DFT results

When Pt2AgGa2 in P-3m1 (on the lattice of Pt2ZnGa2) is calculated with PBEsol, the N(E) within ~0.2 eV of E_F is 0.321 states/eV per atom. When tetragonal MoMgZn2 in No. 123 is calculated with HSE06, the N(E) within ~0.2 eV of E_F is 0.425 states/eV per atom and the average electron speed at the Fermi level is 5.731 10⁵ m/s. When B19 MoRh (uniaxially strained by +2.4% along [010]) is calculated with BEEF-vdW, the N(E) within ~0.2 eV of E_F is 0.874 states/eV per atom, the average electron speed at the Fermi level is 4.612 10⁵ m/s and the σ_uniaxial (tensile > 0) is 8.929 GPa. When HfTe2 in P63mc (+1% biaxial strain in the (0001) plane) is calculated with r2SCAN+rVV10, the N(E) within ~0.2 eV of E_F is 0.165 states/eV per atom, the elastic strain energy is 1.512 meV/atom and the average in-plane normal stress (+ tensile, − compressive) is 0.828 GPa. We ran vdW-DF-cx on cubic Hf3WC4 in No. 221 and found that its N(E) within ~0.2 eV of E_F is 0.301 states/eV per atom. We ran r2SCAN on cubic LuAl in No. 221 (uniaxially strained by +1.6% along [001]) and found that its N(E) within ~0.2 eV of E_F is 0.371 states/eV per atom, its average electron speed at the Fermi level is 6.902 10⁵ m/s, its elastic strain energy is 0.722 meV/atom and its σ_uniaxial (tensile > 0) is 0.593 GPa. When CaMg2Pt3 in P4/mmm is calculated with r2SCAN+SOC, the N(E) within ~0.2 eV of E_F is 0.261 states/eV per atom. When tetragonal CaMgIn in No. 129 is calculated with r2SCAN+SOC, the N(E) within ~0.2 eV of E_F is 0.409 states/eV per atom.